First-principles data

CdHgZn3Te5 (R3m) | PET-OMat-S (machine-learned potential) (remark: without LO-TO splitting) | ω_max(Γ): 180 1/cm